At the at 0 K, r2SCAN level, BiPO4 [C2] shows a maximum clamped Pockels coefficient r^S of 19.14 pm/V, a clamped Pockels figure of merit n³r maximised over direction of 141.2 pm/V and a max. n³r^S/ε (ε parallel to the field) of 8.52 pm/V.
At the at 0 K, r2SCAN level, monoclinic NaSrMoN3 [Cc] shows a maximum clamped Pockels coefficient r^S of 6.38 pm/V, a largest n³r at constant strain of 63.3 pm/V and a max. n³r^S/ε (ε parallel to the field) of 6.83 pm/V.
At the at 0 K, r2SCAN level, CsAu(IO3)4 [P1] shows a maximum clamped Pockels coefficient r^S of 12.44 pm/V, a largest n³r at constant strain of 93.0 pm/V and a n³r^S/ε in the optimum orientation (ε ∥ applied field) of 11.93 pm/V.
At the at 0 K, r2SCAN level, tetragonal CsPbClF2 [P4mm] shows a maximum clamped Pockels coefficient r^S of 27.50 pm/V, a clamped Pockels figure of merit n³r maximised over direction of 171.1 pm/V and a max. n³r^S/ε (ε parallel to the field) of 6.84 pm/V.
According to at 0 K, r2SCAN, hexagonal KZnBe3F9 [P-6c2] has a maximum clamped Pockels coefficient r^S of 0.41 pm/V, a max. n³r^S/ε (ε parallel to the field) of 0.24 pm/V and a clamped Pockels figure of merit n³r maximised over direction of 1.0 pm/V.
According to at 0 K, the Pockels tensor, α-Cs2MoO4 [Pnma] has a maximum clamped Pockels coefficient r^S of 0.00 pm/V, a n³r^S/ε in the optimum orientation (ε ∥ applied field) of 0.00 pm/V and a largest n³r at constant strain of 0.00 pm/V.
According to at 0 K, r2SCAN, Rb3WO3F3 [R3] has a maximum clamped Pockels coefficient r^S of 3.28 pm/V, a clamped Pockels figure of merit n³r maximised over direction of 11.4 pm/V and a max. n³r^S/ε (ε parallel to the field) of 1.63 pm/V.
At the at 0 K, the Pockels tensor level, Ca3Zr2TiO9 [P21/c] shows a maximum clamped Pockels coefficient r^S of 0.00 pm/V, a max. n³r^S/ε (ε parallel to the field) of 0.00 pm/V and a clamped Pockels figure of merit n³r maximised over direction of 0.0 pm/V.
According to at 0 K, the Pockels tensor, rhombohedral Li3Al2Nb3O12 [R-3] has a maximum clamped Pockels coefficient r^S of 0.00 pm/V, a max. n³r^S/ε (ε parallel to the field) of 0.00 pm/V and a clamped Pockels figure of merit n³r maximised over direction of 0.0 pm/V.
According to at 0 K, r2SCAN, hexagonal Ca3La3(BO3)5 [P6_3mc] has a maximum clamped Pockels coefficient r^S of 0.35 pm/V, a clamped Pockels figure of merit n³r maximised over direction of 2.3 pm/V and a max. n³r^S/ε (ε parallel to the field) of 0.17 pm/V.
According to at 0 K, r2SCAN, tetragonal Mg2SnSiP4 [I-4] has a maximum clamped Pockels coefficient r^S of 3.30 pm/V, a clamped Pockels figure of merit n³r maximised over direction of 74.2 pm/V and a max. n³r^S/ε (ε parallel to the field) of 7.09 pm/V.
According to at 0 K, r2SCAN+rVV10, tetragonal Tl2ZnI4 [I-42m] has a maximum clamped Pockels coefficient r^S of 6.21 pm/V, a clamped Pockels figure of merit n³r maximised over direction of 77.0 pm/V and a max. n³r^S/ε (ε parallel to the field) of 3.96 pm/V.
At the at 0 K, LDA level, tetragonal Mg2SnGeP4 [I-4] shows a maximum clamped Pockels coefficient r^S of 3.91 pm/V, a largest n³r at constant strain of 118.0 pm/V and a max. n³r^S/ε (ε parallel to the field) of 9.79 pm/V.
At the at 0 K, r2SCAN level, monoclinic Tl4BSe2SCl [Cm] shows a maximum clamped Pockels coefficient r^S of 13.04 pm/V, a clamped Pockels figure of merit n³r maximised over direction of 209.0 pm/V and a max. n³r^S/ε (ε parallel to the field) of 9.00 pm/V.
According to at 0 K, LDA, monoclinic RbMoO3F [Cm] has a maximum clamped Pockels coefficient r^S of 41.14 pm/V, a largest n³r at constant strain of 393.7 pm/V and a max. n³r^S/ε (ε parallel to the field) of 23.24 pm/V.
According to at 0 K, r2SCAN, monoclinic CsKHfO3 [Cc] has a maximum clamped Pockels coefficient r^S of 3.70 pm/V, a clamped Pockels figure of merit n³r maximised over direction of 20.1 pm/V and a max. n³r^S/ε (ε parallel to the field) of 2.10 pm/V.
According to at 0 K, r2SCAN, tetragonal KBaTaO4 [I4mm] has a maximum clamped Pockels coefficient r^S of 10.85 pm/V, a clamped Pockels figure of merit n³r maximised over direction of 83.9 pm/V and a max. n³r^S/ε (ε parallel to the field) of 4.28 pm/V.
According to at 0 K, r2SCAN, tetragonal YBeBO4 [I-4] has a maximum clamped Pockels coefficient r^S of 2.34 pm/V, a clamped Pockels figure of merit n³r maximised over direction of 14.6 pm/V and a max. n³r^S/ε (ε parallel to the field) of 1.45 pm/V.
According to at 0 K, r2SCAN, AcWN3 [R3c] has a maximum clamped Pockels coefficient r^S of 20.27 pm/V, a largest n³r at constant strain of 638.9 pm/V and a n³r^S/ε in the optimum orientation (ε ∥ applied field) of 16.19 pm/V.
At the at 0 K, LDA level, CsSnF3 [R3m] shows a maximum clamped Pockels coefficient r^S of 7.74 pm/V, a largest n³r at constant strain of 45.2 pm/V and a max. n³r^S/ε (ε parallel to the field) of 3.53 pm/V.
According to at 0 K, r2SCAN, LuYO2Cl2 [P4mm] has a maximum clamped Pockels coefficient r^S of 0.17 pm/V, a clamped Pockels figure of merit n³r maximised over direction of 1.3 pm/V and a max. n³r^S/ε (ε parallel to the field) of 0.12 pm/V.
At the at 0 K, r2SCAN+rVV10 level, orthorhombic Cs2TeS2 [Imm2] shows a maximum clamped Pockels coefficient r^S of 29.94 pm/V, a largest n³r at constant strain of 387.5 pm/V and a n³r^S/ε in the optimum orientation (ε ∥ applied field) of 36.17 pm/V.
According to at 0 K, the Pockels tensor, orthorhombic CsOH [Pnma] has a maximum clamped Pockels coefficient r^S of 0.00 pm/V, a n³r^S/ε in the optimum orientation (ε ∥ applied field) of 0.00 pm/V and a largest n³r at constant strain of 0.00 pm/V.
According to at 0 K, r2SCAN, tetragonal KAg2PS4 [I-42m] has a maximum clamped Pockels coefficient r^S of 4.94 pm/V, a clamped Pockels figure of merit n³r maximised over direction of 60.6 pm/V and a max. n³r^S/ε (ε parallel to the field) of 6.56 pm/V.